At the PBEsol level, Cs₂CdCl₂Br₂ [I4/mmm] (remark: without LO-TO splitting) shows a highest zone-center phonon frequency of 212 cm-1. At the optPBE-vdW level, Sr₂ZnAl₆ [C2/m] shows a volume of 22 Å³/atom. According to PBEsol, CrWPt₈Pd₂ [Fmmm] has a formation energy of -0.2 eV/atom. At the HSE06 level, zircon-type BiVO₄ shows a lowest optical phonon at the zone centre (negative if imaginary) of 56.68 cm⁻¹. At the PBEsol level, Nb₂TiCN₂ [I4/mmm] shows a density of states within about 0.2 eV of the Fermi level of 0.385 states/eV per atom, a shear modulus (Hill average) of 167.8 GPa, a Young's modulus (Hill average) of 423.2 GPa, an elastic constant C11 of 552.0 GPa, an elastic constant C12 of 276.3 GPa and an elastic constant C13 of 132.5 GPa. According to HSE06, Na₂Ti₂O₅ [C2/m] has a computed band gap of 4.9 eV. According to r²SCAN, Sc₆AlN₇ [R-3] has a lowest optical phonon at the zone centre (negative if imaginary) of 208.6 cm⁻¹, a mean lattice thermal conductivity at 300 K of 13.04 W/(m K), a lattice thermal conductivity across the c axis at 300 K of 13.00 W/(m K), a lattice thermal conductivity along the c axis at 300 K of 13.13 W/(m K) and a mean lattice thermal conductivity at 300 K with a single isotope of each element of 13.04 W/(m K). At the PET-OMat-S (machine-learned potential) level, PdIn₂SnBi [P3m1] (on the lattice of CuIn2SnBi) (remark: without LO-TO splitting) shows a highest zone-center phonon frequency of 152 cm-1. According to PET-OMat-S+D3(BJ) (machine-learned potential), SiTeS [Ima2] (remark: doubtful: the cell and its end members may not have kept one structure) has an energy of mixing from SiS2 and SiTe2 in the Ibam structure of 40.00 meV/atom. At the PET-OMAD-S (machine-learned potential) level, ordered HfTe₀.₅Se₀.₅ [Imma] (remark: doubtful: it includes the strain energy of another functional's geometry) shows a formation energy of -1.0 eV/atom. According to PET-OMAD-S+D3(BJ) (machine-learned potential), In3GaP3As [Pm] (-2.25% biaxial strain in the (001) plane) has an energy relative to the unstrained cell of 9.638 meV/atom and a mean in-plane stress, positive in tension of -2.880 GPa. At the PBEsol level, VCr₂ [C2/m] shows a lowest optical phonon at the zone centre (negative if imaginary) of 234.4 cm⁻¹. At the PBEsol level, Pd₃Cu [Pmm2] shows a bulk modulus of 194 GPa. At the r²SCAN level, Sc₂BiO₂ [I4/mmm] shows a formation energy of -2.8 eV/atom. At the PET-OMAD-S (machine-learned potential) level, MgCu₂GeTe₂Se₂ [Fmm2] shows a shear modulus (Hill average) of 19.46 GPa, a Young's modulus (Hill average) of 52.14 GPa, a highest zone-centre vibration of the computed cell of 263.5 cm⁻¹, an energy of mixing from MgCu2GeSe4 and MgCu2GeTe4 in the I-42m structure of 13.01 meV/atom, a Poisson's ratio (Hill average) of 0.340 and a longitudinal speed of sound in a polycrystal of 3.891 km/s. According to SevenNet-l3i5 (machine-learned potential), HfInTe₂ [R-3m] (remark: without LO-TO splitting) has a highest zone-center phonon frequency of 186 cm-1. At the PBEsol level, ordered Rb₀.₇₅K₀.₂₅H [Pm-3m] shows a formation energy of -0.2 eV/atom. At the PBEsol+DMFT level, DyV₂O₆ [P-31m] (remark: 4f levels left out) shows a computed band gap of 0.0 eV. At the r²SCAN level, Pt2RhAuZn2 [I4/mmm] shows a volume of 15 Å³/atom. According to vdW-DF3-opt1, ordered Ta₀.₅Nb₀.₅Mo₄ [Cmmm] has a density of states within about 0.4 eV of the Fermi level of 0.541 states/eV per atom. According to r²SCAN, RaPdO₃ [P6₃mc] has a lattice constant a of 5.857 Å, a lattice constant c of 5.323 Å, a density of 7.991 g/cm³, a mean distance to the nearest neighbour of 2.189 Å and a mean distance from Ra to its 9 nearest neighbours of 2.943 Å. At the optB88-vdW level, TaSi3C4 [R3m] (remark: doubtful: it includes the strain energy of another functional's geometry) shows a formation energy of -0.1 eV/atom. According to TM, HfRu₂In [Fm-3m] has a formation energy of -0.5 eV/atom. According to PBEsol, HgGaAlTe₂SSe [P1] has a longitudinal speed of sound in a polycrystal of 3.235 km/s, a transverse speed of sound in a polycrystal of 1.826 km/s and an elastic Debye temperature of 200.0 K. According to PET-OMAD-S (machine-learned potential), LiO₈ [Cm] (remark: without LO-TO splitting) has a highest zone-center phonon frequency of 1502 cm-1. According to r2SCAN+D3(BJ), TiPt₂S₃Se₃ [P3m1] (on the lattice of HfPt2S3Se3) has a lowest optical phonon at the zone centre (negative if imaginary) of 23.79 cm⁻¹. According to PBEsol, Pb2HgSSe2 [Imm2] has a density of states within about 0.2 eV of the Fermi level of 0.154 states/eV per atom. At the vdW-DF-cx level, HRhS₂ [Pmn2₁] (+2% biaxial strain in the (010) plane) shows an energy relative to the unstrained cell of 6.586 meV/atom and a mean in-plane stress, positive in tension of 3.404 GPa. According to HSE12s, LaRuCuB2 [I-4m2] has a lowest optical phonon at the zone centre (negative if imaginary) of 93.76 cm⁻¹. At the PBEsol level, Ca₃Sc₂O₆ [I4/mmm] (at 6 GPa) (remark: without LO-TO splitting) shows a highest zone-center phonon frequency of 743 cm-1. At the MEAM (force field) level, VNi [P2₁/m] shows a shear modulus (Hill average) of 94.11 GPa, a Young's modulus (Hill average) of 243.2 GPa, a Poisson's ratio (Hill average) of 0.292, a longitudinal speed of sound in a polycrystal of 6.622 km/s, a transverse speed of sound in a polycrystal of 3.587 km/s and an elastic Debye temperature of 514.2 K. According to r²SCAN, ordered Mo₀.₂₅W₀.₇₅ [Immm] (-2% biaxial strain in the (010) plane) has a longest distance from Mo to its first shell of neighbours of 2.752 Å and a strain normal to the (010) plane of 1.595 %.